First-principles data

DFT (r2SCAN) run on Ba6Sr2Pd in Fm-3m, #225, neutral vacancy on the strontium sublattice, supercell size: 36 atoms, reference: pure elements (remark: doubtful: the cells may be in different spin or electronic states, so their differences needn't come from the stated change) finished: formation energy = 0.2 eV
PET-OMat-S (machine-learned potential) run on NiAl2Ru2 in P4/m, #83 finished: incompressibility = 191 GPa
LDA (VWN) run on Ca6AlFeO2 in Fm-3m, #225 (remark: doubtful) finished: net magnetic moment μ = 0.2 μB per atom
DFT (r2SCAN) run on La2CoRhO6 in R-3, #148 finished: heat of formation = -2.4 eV atom⁻¹
hybrid DFT (HSE06) run on CoNi2Al2, (001) film, about 7 Å thick (on the ordered crystal's own axes), with Pt for the outermost Ni finished: work function φ = 5.4 eV
vdW-DF2 run on HfTiZrNi4Si4 in Imm2, #44 finished: V/N = 15 Å^3/atom
HISS run on BaMo3Se3 (10-10) in P6_3/m, #176, thickness t = 7.7 Å (remark: doubtful) finished: work function φ = 2.7 eV
r²SCAN0 run on zinc metagermanate (ZnGeO3) in Pnma, #62, selenium on the zinc site, 1 out of 8 (remark: doubtful) finished: calculated width of the largest electronic gap close to EF = 2.833 eV
HISS run on TaMo2S6 in Cm finished: calculated VBM–CBM gap = 0.0 eV
DFT (r2SCAN) run on LaCu2GaGe in P4/nmm, (100) surface, 8.4 Å film finished: E_surf = 1.4 J m-2
hybrid DFT (HSE06) run on Ba5Al6 in P-6m2, #187, calcium on the barium site (16-fold site), 1 out of 15 finished: DOS within ~0.4 eV of EF = 0.566 states/eV per atom
DFT (PBEsol) run on Pt2Ag, (11-20) surface slab, film thickness ~12 Å, {110}-oriented with respect to the parent cubic axes finished: DOS within ~0.2 eV of EF = 1.159 states/eV per atom